Relaxed structures from a DFT study of CaO (Fm-3m); in tension along [100]

They can include metastable forms, forms that only their symmetry keeps from distorting, and reference structures, such as a clean host or a free molecule. Many lattices were held, and may come from another functional.

The crystal (CaO), relaxed in r2SCAN with its tensile strain held at 1% and its other strains free:
{"group": "I4/mmm", "cell": {"a": 3.381, "c": 4.84}, "sites": [["Ca", "2a", 0, 0, 0], ["O", "2b", 0, 0, 0.5]]}

The crystal (CaO), relaxed in r2SCAN with its tensile strain held at 2.5% and its other strains free:
{"group": "I4/mmm", "cell": {"a": 3.372, "c": 4.911}, "sites": [["Ca", "2a", 0, 0, 0], ["O", "2b", 0, 0, 0.5]]}

The crystal (CaO), relaxed in r2SCAN with its tensile strain held at 5% and its other strains free:
{"group": "I4/mmm", "cell": {"a": 3.357, "c": 5.031}, "sites": [["Ca", "2a", 0, 0, 0], ["O", "2b", 0, 0, 0.5]]}

The crystal (CaO), relaxed in r2SCAN with its tensile strain held at 7.5% and its other strains free:
{"group": "I4/mmm", "cell": {"a": 3.344, "c": 5.151}, "sites": [["Ca", "2a", 0, 0, 0], ["O", "2b", 0, 0, 0.5]]}

The crystal (CaO), relaxed in r2SCAN with its tensile strain held at 10% and its other strains free:
{"group": "I4/mmm", "cell": {"a": 3.332, "c": 5.271}, "sites": [["Ca", "2a", 0, 0, 0], ["O", "2b", 0, 0, 0.5]]}

The crystal (CaO), relaxed in r2SCAN with its tensile strain held at 12.5% and its other strains free:
{"group": "I4/mmm", "cell": {"a": 3.322, "c": 5.391}, "sites": [["Ca", "2a", 0, 0, 0], ["O", "2b", 0, 0, 0.5]]}

The crystal (CaO), relaxed in r2SCAN with its tensile strain held at 15% and its other strains free:
{"group": "I4/mmm", "cell": {"a": 3.313, "c": 5.51}, "sites": [["Ca", "2a", 0, 0, 0], ["O", "2b", 0, 0, 0.5]]}

The crystal (CaO), relaxed in r2SCAN with its tensile strain held at 20% and its other strains free:
{"group": "I4/mmm", "cell": {"a": 3.297, "c": 5.75}, "sites": [["Ca", "2a", 0, 0, 0], ["O", "2b", 0, 0, 0.5]]}

The crystal (CaO), relaxed in r2SCAN with its tensile strain held at 22.5% and its other strains free:
{"group": "I4/mmm", "cell": {"a": 3.29, "c": 5.87}, "sites": [["Ca", "2a", 0, 0, 0], ["O", "2b", 0, 0, 0.5]]}

The crystal (CaO), relaxed in r2SCAN with its tensile strain held at 17.5% and its other strains free:
{"group": "I4/mmm", "cell": {"a": 3.304, "c": 5.63}, "sites": [["Ca", "2a", 0, 0, 0], ["O", "2b", 0, 0, 0.5]]}

The crystal (CaO), relaxed in PBEsol with its tensile strain held at 1% and its other strains free:
{"group": "I4/mmm", "cell": {"a": 3.362, "c": 4.812}, "sites": [["Ca", "2a", 0, 0, 0], ["O", "2b", 0, 0, 0.5]]}

The crystal (CaO), relaxed in PBEsol with its tensile strain held at 2.5% and its other strains free:
{"group": "I4/mmm", "cell": {"a": 3.352, "c": 4.883}, "sites": [["Ca", "2a", 0, 0, 0], ["O", "2b", 0, 0, 0.5]]}

The crystal (CaO), relaxed in PBEsol with its tensile strain held at 5% and its other strains free:
{"group": "I4/mmm", "cell": {"a": 3.338, "c": 5.002}, "sites": [["Ca", "2a", 0, 0, 0], ["O", "2b", 0, 0, 0.5]]}

The crystal (CaO), relaxed in PBEsol with its tensile strain held at 7.5% and its other strains free:
{"group": "I4/mmm", "cell": {"a": 3.325, "c": 5.122}, "sites": [["Ca", "2a", 0, 0, 0], ["O", "2b", 0, 0, 0.5]]}

The crystal (CaO), relaxed in PBEsol with its tensile strain held at 10% and its other strains free:
{"group": "I4/mmm", "cell": {"a": 3.313, "c": 5.241}, "sites": [["Ca", "2a", 0, 0, 0], ["O", "2b", 0, 0, 0.5]]}

The crystal (CaO), relaxed in PBEsol with its tensile strain held at 12.5% and its other strains free:
{"group": "I4/mmm", "cell": {"a": 3.303, "c": 5.36}, "sites": [["Ca", "2a", 0, 0, 0], ["O", "2b", 0, 0, 0.5]]}

The crystal (CaO), relaxed in PBEsol with its tensile strain held at 15% and its other strains free:
{"group": "I4/mmm", "cell": {"a": 3.294, "c": 5.479}, "sites": [["Ca", "2a", 0, 0, 0], ["O", "2b", 0, 0, 0.5]]}

The crystal (CaO), relaxed in PBEsol with its tensile strain held at 20% and its other strains free:
{"group": "I4/mmm", "cell": {"a": 3.278, "c": 5.717}, "sites": [["Ca", "2a", 0, 0, 0], ["O", "2b", 0, 0, 0.5]]}

The crystal (CaO), relaxed in PBEsol with its tensile strain held at 22.5% and its other strains free:
{"group": "I4/mmm", "cell": {"a": 3.271, "c": 5.836}, "sites": [["Ca", "2a", 0, 0, 0], ["O", "2b", 0, 0, 0.5]]}

The crystal (CaO), relaxed in PBEsol with its tensile strain held at 17.5% and its other strains free:
{"group": "I4/mmm", "cell": {"a": 3.286, "c": 5.598}, "sites": [["Ca", "2a", 0, 0, 0], ["O", "2b", 0, 0, 0.5]]}

The crystal (CaO), relaxed in RPBE with its tensile strain held at 1% and its other strains free:
{"group": "I4/mmm", "cell": {"a": 3.447, "c": 4.935}, "sites": [["Ca", "2a", 0, 0, 0], ["O", "2b", 0, 0, 0.5]]}

The crystal (CaO), relaxed in RPBE with its tensile strain held at 2.5% and its other strains free:
{"group": "I4/mmm", "cell": {"a": 3.436, "c": 5.008}, "sites": [["Ca", "2a", 0, 0, 0], ["O", "2b", 0, 0, 0.5]]}

The crystal (CaO), relaxed in RPBE with its tensile strain held at 5% and its other strains free:
{"group": "I4/mmm", "cell": {"a": 3.418, "c": 5.13}, "sites": [["Ca", "2a", 0, 0, 0], ["O", "2b", 0, 0, 0.5]]}

The crystal (CaO), relaxed in RPBE with its tensile strain held at 7.5% and its other strains free:
{"group": "I4/mmm", "cell": {"a": 3.404, "c": 5.252}, "sites": [["Ca", "2a", 0, 0, 0], ["O", "2b", 0, 0, 0.5]]}

The crystal (CaO), relaxed in RPBE with its tensile strain held at 10% and its other strains free:
{"group": "I4/mmm", "cell": {"a": 3.39, "c": 5.374}, "sites": [["Ca", "2a", 0, 0, 0], ["O", "2b", 0, 0, 0.5]]}

The crystal (CaO), relaxed in RPBE with its tensile strain held at 12.5% and its other strains free:
{"group": "I4/mmm", "cell": {"a": 3.378, "c": 5.497}, "sites": [["Ca", "2a", 0, 0, 0], ["O", "2b", 0, 0, 0.5]]}

The crystal (CaO), relaxed in RPBE with its tensile strain held at 15% and its other strains free:
{"group": "I4/mmm", "cell": {"a": 3.368, "c": 5.619}, "sites": [["Ca", "2a", 0, 0, 0], ["O", "2b", 0, 0, 0.5]]}

The crystal (CaO), relaxed in RPBE with its tensile strain held at 20% and its other strains free:
{"group": "I4/mmm", "cell": {"a": 3.35, "c": 5.863}, "sites": [["Ca", "2a", 0, 0, 0], ["O", "2b", 0, 0, 0.5]]}

The crystal (CaO), relaxed in RPBE with its tensile strain held at 22.5% and its other strains free:
{"group": "I4/mmm", "cell": {"a": 3.342, "c": 5.985}, "sites": [["Ca", "2a", 0, 0, 0], ["O", "2b", 0, 0, 0.5]]}

The crystal (CaO), relaxed in RPBE with its tensile strain held at 17.5% and its other strains free:
{"group": "I4/mmm", "cell": {"a": 3.358, "c": 5.741}, "sites": [["Ca", "2a", 0, 0, 0], ["O", "2b", 0, 0, 0.5]]}
